DFT results

* VNbC2 [R-3m], neutral interstitial O, relative to the pure elements, supercell of 28 atoms: PBE (remark: doubtful: it includes the strain energy of another functional's geometry) defect formation energy 2.39 eV
* Hf3TiS4Se4 [P3m1], neutral Se monovacancy (site 3 of 4), simulation box of 48 atoms: PBEsol0 calculated widest gap near the Fermi level 0.265 eV, calculated gap between filled and empty levels 0.000 eV, net spin moment of the cell 2 μB, largest spin moment on one atom 0.538 μB
* BaSrTi2O6 [I4mm]: PBEsol calculated widest gap near the Fermi level 1.865 eV, calculated gap between filled and empty levels 1.865 eV [expt.: Ba0.5Sr0.5TiO3 (alloy, Pm-3m): optical gap = 3.96 eV (film)]
* Sc2InGaAl2N6 [Amm2]: PET-MAD-S 1.6 (machine-learned potential) (remark: doubtful: the cell and its end members may not have kept one structure) energy of mixing from ScInAlN3 and ScGaAlN3 in the I4mm structure 16.75 meV/atom